Computed values

cubic Y2O3, O self-interstitial next to the O self-interstitial, charge 0, C1 symmetry, local vibrational mode: the 2nd highest of 2, mainly a stretch of O-O / RPBE at r2SCAN's lattice (remark: its lab check passed, but had no case like this) / harmonic wavenumber 876 cm-1
added oxygen atom in amorphous Ta50Si20N30, mean across supercells, quantum tunneling not included / r2SCAN + harmonic transition-state theory (remark: not checked against measurements; a most stable site has a host atom moved to another place, and a lower one may have been missed; the glass itself settled at a site, which makes this unsure; a site's energy may be too low, if the glass itself settled; for H in metallic glasses such barriers are mostly above the measured ones; a learned potential made the glass; may be off by several orders of magnitude) / log10 of the diffusivity in m²/s (25 °C) -49.4 / log10 of the diffusivity in m²/s (100 °C) -40.8 / log10 of the diffusivity in m²/s (400 °C) -25.6
zinc-blende SiGe in F-43m, No. 216, Co atom occupying a Si lattice site, an ordered alloy, charge 0, spin 1/2, about C3v symmetry, nucleus: Ge with 1 Co at 2.35 Å and 3 Si at 2.40 Å, 2.35 Å from the atom with the most spin / r2SCAN on HSE06 geometries (remark: may be spin-contaminated) / net spin on the atom (in its Voronoi cell) 0.072 electrons
elementary step CH3CH2I* + * → C2H5* + I* on Pt(111) / harmonic transition-state theory on RPBE//rev-vdW-DF2 (remark: further bonds break past the saddle) / log10 of the forward rate constant in s⁻¹ (200 °C) 10.0 / log10 of the forward rate constant in s⁻¹ (300 °C) 10.5 / log10 of the forward rate constant in s⁻¹ (400 °C) 10.8 / log10 of the backward rate constant in s⁻¹ (300 °C, per site at unit coverages) 2.1 / log10 of the reaction probability per collision from the gas (300 °C) -4.8
ferroelectric orthorhombic HfO2, Ti atom occupying a Hf lattice site, charge +1, spin 1/2, about C1 symmetry, nucleus: O with 1 Ti at 1.89 Å and 2 Hf at 2.22 to 2.52 Å, 2.29 Å from the atom with the most spin / r2SCAN on HSE06 geometries (remark: a lower, rearranged state exists; the electron may be partly the host's own) / quadrupole coupling eQVzz/h of ¹⁷O -5.43 MHz / net spin on the atom (in its Voronoi cell) 0.371 electrons
monoclinic InGaZnO4 in P2/m, No. 10, Ga vacancy next to an Al atom occupying a Ga lattice site, ordered cation arrangement, net magnetization 0 μB (q = -1), 1 μB (q = -2), local-minimum rather than ground-state structure for q = -1 / DD-r2SCAN (remark: one charge is never the lowest (negative U); a lower electronic state was found) / transition level above valence band (-1/-2) 0.18 eV / transition level below conduction band (-1/-2) 3.91 eV
a bilayer of SnSSe (S-Sn-Se from the bottom) on HfSe2 in AbC BcA stacking, sites lettered from the bottom, anions in capitals, strained to a common lattice / optB86b-vdW (remark: not checked against measurements) / valence band maximum relative to the vacuum above -5.446 eV / conduction band minimum relative to the vacuum above -5.287 eV
thermal-mode ALD of Ti5Si3, step 1 Ti(CH3)Cl3, step 2 SiH2I2, on the Ti5Si3(0001) growth surface with both Si and Ti in the terminating layer, doses: 10 Pa for 2 s then 100 Pa for 10 s, with 5 s purges / a mean-field microkinetic model on optB88-vdW//rev-vdW-DF2 (worse than guessing on published processes) (remark: this model missed its lab check; growth from the precursor alone may be false; the model has no sink for the precursor's carbon, so any that stays limits growth; saturation is unsure, as dense layers rebuild the surface; etching, with solid SiC favoured; that may be false, as this functional puts deposition too far uphill; etching may be this functional's error) / net Si growth per cycle (300 °C) -0.70 atoms/nm² / net Ti growth per cycle (300 °C) -1.2 atoms/nm²
manganese interstitial in amorphous HfSiO4, averaged over the lowest-energy site in each cell / DD-PBE0 on r2SCAN geometries (remark: not checked against measurements; a learned potential made the glass) / transition level above valence band (+3/+2) 1.72 eV / transition level above valence band (+2/0) 5.14 eV
a-In–Ga–Zn–O with cation ratio In:Ga:Zn = 1:1:2, Ga atom (bonded to 4 O; 2.99 Å from the defect) at interstitial H (charge -1; as H on metal; nearest metals Zn at 1.6 Å, Zn at 1.9 Å, Ga at 2.5 Å, Zn at 2.6 Å and Ga at 3.0 Å) / LAK on r2SCAN geometries (remark: such values missed their lab check; a learned potential made the glass; usually not the lowest form at this charge) / quadrupole coupling C_Q of ⁷¹Ga -11.1 MHz
aqueous Si-F bond hydrolysis in the halogen-etched Si model cluster Si(SiH3)3-F, 2 additional explicit water molecules, pure water, associative mechanism / PBE0-D3(BJ)/SMD//B3LYP-D4 (remark: this method missed its lab check) / Gibbs energy of the reactant complex relative to the separated reactants (25 °C) 22.6 kJ/mol / Gibbs energy of the first transition state relative to the separated reactants (Si-O forms, 25 °C) 72.9 kJ/mol / Gibbs energy of the first intermediate relative to the separated reactants (adduct, 25 °C) 67.3 kJ/mol / Gibbs energy of the second intermediate relative to the separated reactants (adduct, 25 °C) 74.2 kJ/mol / Gibbs energy of the third transition state relative to the separated reactants (Si-F breaks and 2 H transfers, 25 °C) 75.7 kJ/mol / Gibbs energy of the product complex relative to the separated reactants (25 °C) 22.3 kJ/mol
the aqueous cleavage of the Si-O bond of SiF3-OZr(OH)3 (a cluster model of a silicate of Zr) by water (helped by H3PO4), 3 further explicit waters, etchant at 1 mol/L, associative path / PBE0-D3(BJ)/SMD//B3LYP-D4 (remark: this method missed its lab check; includes the metal's uptake of water; the metal may hold too few waters; forms with a further bridge, which can be much lower, were left out) / Gibbs energy of the reactant complex relative to the separated reactants (25 °C) -36.0 kJ/mol / Gibbs energy of the first transition state relative to the separated reactants (Si-O forms and 2 H transfers, 25 °C) -9.1 kJ/mol / Gibbs energy of the first intermediate relative to the separated reactants (adduct, 25 °C) -33.4 kJ/mol / Gibbs energy of the second transition state relative to the separated reactants (H transfer, 25 °C) -18.1 kJ/mol / Gibbs energy of the second intermediate relative to the separated reactants (adduct, 25 °C) -19.6 kJ/mol / Gibbs energy of the third transition state relative to the separated reactants (Si-O breaks, 25 °C) 4.8 kJ/mol